Computed values

cubic LaAu4Zn in F-43m by r2SCAN -> ΔH_f -0.43 eV atom⁻¹
trigonal ordered Sc0.25Al0.75N in P3m1, biaxial ε_∥ = +0.5%, (0001) plane by DD-RSH-CAM -> calculated bandgap energy 5.06 eV
cubic Ba2TlTaO6 in Fm-3m, uniaxial strain ∥ [001]: -1.6% by PET-OMat-S (machine-learned potential) -> average volume per atom 15.4 Å^3/atom
tetragonal ordered W0.375Mo0.625 in P4/mmm, keeping the W3Cr5 lattice by PBEsol -> lowest zone-center optical phonon frequency (negative if imaginary) 92.06 cm^-1
trigonal HfPt3S8 in P-3m1 by r2SCAN+D3(BJ) -> directional harmonic mean hole mass ⟨1/m_h*⟩⁻¹ 1.568 m_e
orthorhombic BaCaPd2Al4 in Amm2 by PBEsol -> average volume per atom 21.7 Å^3/atom
Pb5SnS5Te in P3m1, -3% biaxial strain in the (11-20) plane by r2SCAN+rVV10 -> a-axis length 4.068 Å, c lattice constant 22.17 Å, theoretical density 7.333 g/cm3, mean distance to the closest neighbouring atom 2.875 Å, longest S–neighbour distance in the first coordination sphere 3.152 Å
trigonal InGa2N3 in P3m1 by MN15-L -> calculated bandgap energy 0.68 eV
orthorhombic HfTa2W3 in Amm2 by PBEsol -> ΔH_f 0.02 eV atom⁻¹
orthorhombic Al5NP3As in Imm2 by PET-OMAD-S (machine-learned potential) -> Hill-averaged shear modulus G_H 43.97 GPa, polycrystalline Young's modulus (Hill) 113.7 GPa, Poisson's ratio ν_H in the Hill approximation 0.293, H_V (empirical estimate) 6.640 GPa, polycrystalline longitudinal elastic wave velocity v_l 7.232 km s⁻¹, polycrystalline shear wave velocity 3.913 km s⁻¹
TiNb2Rh3 in P4/mmm by SevenNet-l3i5 (machine-learned potential) -> ΔH_f -0.52 eV atom⁻¹
NbVO5 in Ama2 by r2SCAN -> average volume per atom 20.3 Å^3/atom
monoclinic CdZn3S3Te in Cm, uniaxial strain ∥ [100]: +3%, transverse dimensions constant by revPBE0 -> lowest zone-center optical phonon frequency (negative if imaginary) 41.79 cm^-1
orthorhombic Tl3NbO4 in Imm2 by r2SCAN -> average electron effective mass 0.71 m_e
K2BaSnI6 in R3, -0.8% uniaxial strain along [11-20] by PBEsol -> average volume per atom 47.1 Å^3/atom
trigonal Cs2LiInCl6 in P-3m1 by PBEsol -> static dielectric constant 8.9
tetragonal Rb2Cs2OBr2 in I4/mmm by WC (remark: doubtful: it includes the strain energy of another functional's geometry) -> ΔH_f -1.48 eV atom⁻¹
rhombohedral ordered BiSe0.5S0.5 in R3m by HSE06 (remark: without LO-TO splitting) -> highest-frequency Γ mode without LO–TO splitting 156 cm^-1
VS2IBr in P-1 by DD-PBE0+SOC -> calculated bandgap energy 1.81 eV
tetragonal Si2C3 in I-4m2, under 10 GPa by r2SCAN -> a-axis length 2.933 Å, c lattice constant 21.08 Å, theoretical density 3.378 g/cm3, mean distance to the closest neighbouring atom 1.793 Å, smallest first-neighbour distance of silicon 1.830 Å, longest Si–neighbour distance in the first coordination sphere 1.838 Å
cubic MgScCu2 in Fm-3m, biaxial ε_∥ = -2%, (111) plane by r2SCAN -> lowest zone-center optical phonon frequency (negative if imaginary) 91.71 cm^-1
trigonal RbNiPF6 in P3 by r2SCAN -> magnetic moment per atom 0.22 μB/atom
trigonal SnZr2S3Se3 in P3m1 by HSE06+D3(BJ) -> compression modulus 43 GPa
A15 V3Ge by HSE06 (remark: without LO-TO splitting) -> highest-frequency Γ mode without LO–TO splitting 320 cm^-1